Simulation summary

Formula, Symmetry, System, Method, Remark, Result
Cu2Au, Immm, in the Pd2Au lattice, r2SCAN meta-GGA, -, "density of states within about 0.2 eV of the Fermi level 0.297 states/eV per atom; mean Fermi velocity 9.977 10⁵ m/s; Drude plasma energy (mean over directions) 7.562 eV; resistivity times mean free path, ρλ (mean over directions) 9.599 10⁻¹⁶ Ω m²"
Sn3As2Se5S, P1, -, PET-OMat-S (machine-learned potential), -, transverse speed of sound in a polycrystal 1.540 km/s; elastic Debye temperature 168.3 K
Ba2RuTlO6, Fm-3m, -, r2SCAN meta-GGA, not the ground state; doubtful: the gap is so narrow that the bands may be inverted, hole mass (harmonic mean over directions) 2.260 m_e
Ga6N5P, P31m, -, r2SCAN meta-GGA, -, density 5.700 g/cm³; mean distance to the nearest neighbour 1.984 Å; lattice constant a 5.705 Å; lattice constant c 5.368 Å; mean distance from the Ga site to its first shell of neighbours 1.973 Å
BaSrLa4Cd2O10, I422, in the BaSrLa4Zn2O10 lattice, HISS, -, theoretical band gap 4.97 eV
MnPb2, I4/mcm, +3% shear deformation between [110] and [001], MS1, -, density of states within about 0.2 eV of the Fermi level 0.547 states/eV per atom; largest spin moment on one atom 4.025 μB
SrZnC2O6, R-3, -, BEEF-vdW, -, elastic constant C13 52.83 GPa; elastic constant C33 89.92 GPa; elastic constant C44 28.03 GPa; Poisson's ratio (Hill average) 0.340; longitudinal speed of sound in a polycrystal 5.649 km/s; transverse speed of sound in a polycrystal 2.784 km/s
K2ScTlI6, R3, -, DFT (PBEsol), without LO-TO splitting, highest zone-center phonon 191 cm⁻¹
Lu3ScSe3O4, Amm2, -, DFT (PBEsol), doubtful, long-wavelength refractive index (mean over directions) 4.621
BSiPN4, R3, -, r2SCAN meta-GGA, -, electron effective mass 1.55 electron masses
V2Os, P-3m1, -, r2SCAN+SOC, -, density of states within about 0.2 eV of the Fermi level 0.499 states/eV per atom
NaAg2TiF7, Cm, -, DFT-LDA, doubtful: it includes the strain energy of another functional's geometry, formation energy -2.51 eV per atom
BaCa3Zn2, P4mm, -, r2SCAN meta-GGA, -, formation energy -0.15 eV per atom
In2Se, P-3m1, (11-20) plane strained biaxially by -1%, HSEsol, -, volume 26.2 Å³ per atom
Li3SbSe4, P-43m, -, rSCAN, doubtful: it includes the strain energy of another functional's geometry, formation energy -0.84 eV per atom
Zn2CdAl3Bi3Te3, Cm, -, r2SCAN meta-GGA, -, density 5.873 g/cm³; mean distance to the nearest neighbour 2.700 Å; lattice constant a 7.730 Å; lattice constant b 13.39 Å; lattice constant c 7.724 Å; β of the conventional cell 109.5 °